* BeHg₄Se₃S₂ (Imm2): DFT-HSE06 theoretical minimum direct band gap 0.360 eV